We ran GGA-PBEsol on Zn4NaP3 (space group R-3m, no. 166) (carriers: holes, per-atom: 0.1) and found that its Tc at a hole doping level of 0.1 per atom is 0.6 K, its superconducting Tc from an anisotropic calculation at a hole concentration of 0.1 per atom is 0.6 K, its e-ph coupling parameter with 0.1 electrons removed per atom is 0.42 and its Allen–Dynes logarithmic average frequency (0.1 holes/atom) is 11.0 meV.